DFT results

crystal  functional  energy relative to the starting structure [eV]
Si: silicon with 1 C and 2 Si added, in charge state +2, structure b366ac  Ours   (PBEsol)  -2.43